Calculated properties

| crystal | symmetry | theory | shortest nearest-neighbor distance [angstrom] |
|---|---|---|---|
| Pd5Sn | C2/m | r²SCAN | 2.769 |
| KAlS2 | C2/c | HSE | 2.252 |
| Ag2SiTe3 | Cc | r²SCAN | 2.486 |
| BaPbHgO2Br2 | Cm | HSE | 2.009 |
| CaBi2O4 | C2/m | HSE | 2.116 |
| Zr2Nb2C3 | C2/m | r²SCAN | 2.173 |
| MgSbSe2I | C2/m | HSE | 2.582 |
| CaSe2O5 | C2/c | HSE | 1.643 |
| InGa3AsSb3 | Cm | r²SCAN | 2.665 |
| Tl3SeF | P21/m | r²SCAN | 2.403 |
| AgMnBr3 | C2/m | HSE | 2.630 |
| LaAgCu | C2/m | r²SCAN | 2.508 |